Simulation summary

With PBEsol on HSE06 geometries, we obtain for the H_i–V_Si pair in 4H-silicon carbide (P6_3mc) (4H polytype, charge -1, spin 1, on the hexagonal site of Si, about C3v symmetry, nucleus: C with 4 Si at 1.88 to 1.90 Å, 2.97 Å from the atom with the most spin, mean of 3 alike) a ¹³C isotropic hyperfine parameter a_iso of 4.33 MHz, a b(¹³C) (where A∥ = a + 2b) of 1.43 MHz and a N↑ − N↓ in the atom's Voronoi cell of 0.026 electrons.